First-principles data

[r2SCAN+U] hexagonal cuprous ferrite: elongation of the crystal's equilibrium form = 1.904, equilibrium morphology flatness = 1, Wulff area ratio A_{hkl}/A_total for the dominant form = 65 %, average surface energy of the equilibrium crystal shape = 1.01 J/m^2, formation energy at a particle size of 5 nm = -1.175 eV atom⁻¹, sphericity of the Wulff shape = 0.88
[r²SCAN] hexagonal Sc3Pd2In3(10-10) surface (space group P-62m): surface energy γ = 1.25 J/m^2
[HSE] cubic In27SbP26 (space group F-43m): calculated energy band gap = 1.29 eV
[r2SCAN+rVV10] orthorhombic BaCuScSe3 (space group Cmcm): ΔEf = -1.75 eV atom⁻¹
[HSE06+D3] orthorhombic Cu2GeTe2S (space group Cmc2_1): calculated energy band gap = 0.66 eV
[r²SCAN] monoclinic NdBi2TiNbO9 (space group P2_1): ρ = 7.55 g/cm^3, energy relative to competing phases = -5 meV/atom
[r²SCAN] monoclinic Sr2Zn2In(010) surface (space group C2/c): work function φ = 3.04 eV
[r²SCAN] orthorhombic Ba2PtO3 (space group Immm): ρ = 8.12 g/cm^3, energy relative to competing phases = -14 meV/atom, cohesive energy Ec = 5.23 eV atom⁻¹
[r²SCAN] monoclinic Bi5Ru2O12(10-1) surface (space group C2/m): surface energy γ = 0.36 J/m^2
[r²SCAN] orthorhombic La3Rh4P4(001) surface (space group Immm): work function φ = 2.13 eV
[r²SCAN] monoclinic Lu11Y12PdO24(O2)12 (space group Cm) (remark: the magnetic order is undecided): largest site-resolved magnetic moment = 1.51 Bohr magnetons, saturation magnetisation μ_0M_s = 0.04 T, FM stabilisation energy against the most favourable competing order = 0.0 meV per magnetic atom
[r²SCAN] orthorhombic strontium scandate (SrSc2O4) (space group Cmcm), neutral missing O atom: vacancy-induced change in total magnetic moment = 0.99 Bohr magnetons
[r²SCAN] Dy2CuGe4O12 (space group P-1): bulk modulus B0 = 103 GPa
[r2SCAN+rVV10] triclinic lead oxalate (PbC2O4) (space group P-1): ΔEf = -1.32 eV atom⁻¹; vs measured: formation enthalpy = -851.4 kJ/mol (298 K)
[r2SCAN+rVV10] orthorhombic Cu2GeTeSe2(100) surface (space group Imm2): ionization potential (IP) = 5.06 eV
[r²SCAN] chalcopyrite GaAlP2(102) surface: surface energy γ = 0.98 J/m^2
[r²SCAN] SrMgO2 (space group P4/mmm): ΔEf = -2.58 eV atom⁻¹
[the study of a defect in DD-RSH-CAM (with r2SCAN+rVV10's lattice and size correction)] trigonal InSiTe3 (space group P-31m), substitutional Ga on the Te site: donor level below the CBM (DD-RSH-CAM) = 0.26 eV, EA − E_VBM of the defect (DD-RSH-CAM) = 0.80 eV, min(ET − EV, EC − ET) for the deepest defect level in DD-RSH-CAM = 0.26 eV
[r2SCAN+rVV10] tetragonal AgIn2AsS2 (space group I-4m2), neutral missing Ag atom: vacancy-induced change in total magnetic moment = 0.00 Bohr magnetons
[r²SCAN] BiSc4Te3 (space group I4/mmm): elongation of the crystal's equilibrium form = 1, equilibrium morphology flatness = 1.17, Wulff area ratio A_{hkl}/A_total for the dominant form = 63 %, average surface energy of the equilibrium crystal shape = 0.40 J/m^2, formation energy at a particle size of 5 nm = -1.071 eV atom⁻¹, sphericity of the Wulff shape = 0.80
[r²SCAN] zinc-blende CdTe (space group F-43m), (211) surface: surface energy γ = 0.39 J/m^2
[r²SCAN] V5C2 (space group C2/c), interstitial Cl (remark: with one C atom pushed out of its site, with the framework broken): Cl binding energy (one added atom) = -1.27 eV
[r²SCAN] clinopyroxene CaMgGe2O6: elastic shear modulus = 59 GPa, Young's modulus E = 149 GPa
[r2SCAN+rVV10] hexagonal Eu3Pt13B2 (space group P6/mmm): calculated energy band gap = 0.00 eV